Computed values

crystal & space group & theory & remark & result \\
\hline
K3Nd(PO4)2 & P21/m & r2SCAN meta-GGA & - & stiffness coefficient c44 11.8 GPa; stiffness coefficient c55 31.5 GPa; stiffness coefficient c66 24.2 GPa; stiffness coefficient c15 2.8 GPa; stiffness coefficient c25 4.4 GPa; stiffness coefficient c35 2.6 GPa \\
Cs2Tb6N2Te7 & C2/m & r2SCAN+rVV10 & - & stiffness coefficient c11 48.6 GPa; stiffness coefficient c12 18.2 GPa; stiffness coefficient c13 31.7 GPa; stiffness coefficient c22 81.0 GPa; stiffness coefficient c23 24.9 GPa; stiffness coefficient c33 59.5 GPa \\
MnScN2 & C2/m & r2SCAN meta-GGA & elastically unstable & stiffness coefficient c11 501 GPa; stiffness coefficient c12 98.5 GPa; stiffness coefficient c13 124 GPa; stiffness coefficient c22 391 GPa; stiffness coefficient c23 85.7 GPa; stiffness coefficient c33 401 GPa \\
Ba3In2Se6 & C2/c & r2SCAN+rVV10 & - & stiffness coefficient c46 -2.9 GPa \\
BaSbF5 & Pbcm & r2SCAN meta-GGA & - & stiffness coefficient c44 27.7 GPa; stiffness coefficient c55 24.2 GPa; stiffness coefficient c66 11.3 GPa \\
Sc5MgAl6 & Immm & r2SCAN meta-GGA & - & stiffness coefficient c11 174 GPa; stiffness coefficient c12 72.3 GPa; stiffness coefficient c13 -13.0 GPa; stiffness coefficient c22 86.2 GPa; stiffness coefficient c23 71.3 GPa; stiffness coefficient c33 177 GPa \\
Mg4AgSn & C2/c & r2SCAN meta-GGA & - & stiffness coefficient c44 25.4 GPa; stiffness coefficient c55 18.0 GPa; stiffness coefficient c66 12.3 GPa; stiffness coefficient c15 5.7 GPa; stiffness coefficient c25 -6.9 GPa; stiffness coefficient c35 -9.6 GPa \\
Ca3SiO4Cl2 & P21/c & r2SCAN meta-GGA & - & stiffness coefficient c46 -2.1 GPa \\